{"formula": "monoclinic Pd5S2", "sg": "C2/c", "case": "(0 0 1) facet, 13.4 Å film", "xc": "HSE", "remark": "doubtful: it includes the strain energy of another functional's geometry", "surface formation energy [J/m²]": 0.7}
{"formula": "tetragonal SrCo2Ga2", "sg": "I4/mmm", "xc": "r2SCAN+SOC", "calculated E_g [eV]": 0.0}
{"formula": "tetragonal SrRhGa", "sg": "P4/nmm", "case": "(1 0 1) facet, 11.2 Å film", "xc": "r2SCAN+SOC", "remark": "doubtful: it includes the strain energy of another functional's geometry", "surface formation energy [J/m²]": 1.1}
{"formula": "RuIr2Cu2Al4", "sg": "I-4m2", "case": "(100) surface, 6.1 Å film", "xc": "r²SCAN", "near-Fermi-level density of states (DOS, window half-width ≈ 0.2 eV) [states/eV per atom]": 0.526}
{"formula": "hexagonal PtZn2Al", "sg": "P6_3/mmc", "case": "neutral platinum-on-zinc antisite, 32-atom cell", "xc": "GGA-PBEsol", "near-Fermi-level density of states (DOS, window half-width ≈ 0.4 eV) [states/eV per atom]": 0.252}
{"formula": "tetragonal BaPd2Sb2", "sg": "P4/nmm", "case": "(1 0 0) facet, 4.7 Å film", "xc": "HSE", "near-Fermi-level density of states (DOS, window half-width ≈ 0.2 eV) [states/eV per atom]": 0.341}
{"formula": "tetragonal CaLaCo4Ge4", "sg": "P4/mmm", "case": "(1 0 1) facet, 14.8 Å film", "xc": "GGA-PBEsol", "work function Φ [eV]": 4.4}
{"formula": "cubic Ca2BiO4", "sg": "Fd-3m", "case": "neutral missing bismuth atom, 56-atom cell", "xc": "r²SCAN", "mean outward relaxation of the nearest neighbours around the defect [angstrom]": 0.593, "greatest distance moved by any host atom [angstrom]": 0.593}
{"formula": "tetragonal AuCuIn4", "sg": "P4/mmm", "case": "(1 0 1) facet, 14.8 Å film", "xc": "WC", "work function Φ [eV]": 4.0}
{"formula": "tetragonal Ca3ZrPd4", "sg": "P4/mmm", "case": "hafnium atom occupying a zirconium lattice site, 1 in 4", "xc": "OFR2", "near-Fermi-level density of states (DOS, window half-width ≈ 0.4 eV) [states/eV per atom]": 0.481}
{"formula": "tetragonal ScPd14Zn", "sg": "P4/mmm", "case": "gold atom occupying a palladium lattice site (site 2 of 5), 7.14% Au", "xc": "r2SCAN+SOC", "near-Fermi-level density of states (DOS, window half-width ≈ 0.4 eV) [states/eV per atom]": 0.919}
{"formula": "HfWO4", "sg": "Cmmm", "case": "(100) surface, 13.5 Å film", "xc": "OFR2", "work function Φ [eV]": 4.4}
{"formula": "monoclinic HfZrS3Se", "sg": "C2/m", "case": "free-standing 2D crystal, 1 layer", "xc": "HSEsol", "calculated E_g [eV]": 1.5}
{"formula": "Pt2ZnSi2", "sg": "C2/m", "case": "(110) surface, 4.1 Å film", "xc": "PET-OMat-S (machine-learned potential)", "surface formation energy [J/m²]": 1.2}
{"formula": "LaAuGe", "sg": "P-6m2", "case": "(11-20) surface, 4.4 Å film", "xc": "HSE", "near-Fermi-level density of states (DOS, window half-width ≈ 0.2 eV) [states/eV per atom]": 0.578}
{"formula": "trigonal IrCoCu2Al6", "sg": "P3m1", "case": "neutral missing cobalt atom, 40-atom cell, from the pure elements", "xc": "r²SCAN", "E_f [eV]": 1.6}
{"formula": "cubic Sc4Ir7Ge6", "sg": "Im-3m", "xc": "SCAN", "near-Fermi-level density of states (DOS, window half-width ≈ 0.4 eV) [states/eV per atom]": 0.368}
{"formula": "In4SbSe3", "sg": "I4/mmm", "case": "(100) surface, 5.9 Å film", "xc": "HSE", "near-Fermi-level density of states (DOS, window half-width ≈ 0.2 eV) [states/eV per atom]": 0.226}
{"formula": "W", "sg": "Pm-3n", "case": "Li substituting for W (12-fold site), 1 in 32", "xc": "r²SCAN", "remark": "doubtful", "substitution energy [eV]": 2.1}
{"formula": "orthorhombic Ba6Mg2In", "sg": "Fmmm", "case": "(1 1 0) facet, 11.2 Å film", "xc": "vdW-DF", "calculated E_g [eV]": 0.0}
{"formula": "Sc6HfZrO2", "sg": "Cm", "xc": "r²SCAN", "volume [Å³ per atom]": 19}
{"formula": "orthorhombic Ba2SiO4", "sg": "Pnma", "case": "Ga substituting for Si, 1 in 4", "xc": "HSE", "calculated largest eigenvalue gap in the neighborhood of the Fermi level [eV]": 4.660, "calculated energy gap between occupied and unoccupied states [eV]": 0.292, "total spin magnetic moment of the cell [μB]": 1, "max. atomic spin moment m_s [μB]": 0.447}
{"formula": "rhombohedral ordered In0.5Ga0.5Sb", "sg": "R3m", "case": "cadmium atom occupying an indium lattice site (site 2 of 2), 1 in 8", "xc": "r²SCAN", "unit-cell edge length a [angstrom]": 4.470, "cell length c [angstrom]": 44.23, "average distance from the dopant site to its 4 nearest neighbors [angstrom]": 2.764, "relative change in volume per atom [%]": -0.442}
{"formula": "triclinic Al3NPAs", "sg": "P1", "xc": "HSE", "calculated energy gap between occupied and unoccupied states [eV]": 0.138}